Calculated properties

| crystal | symmetry | system | functional | bulk modulus [GPa] | experiment |
|---|---|---|---|---|---|
| zinc-blende CdTe | F-43m | on the lattice of HgTe | PET-OMat-S (machine-learned potential) | 31 | unstrained CdTe (cubic, F-43m): bulk modulus 42.4 GPa (298 K) |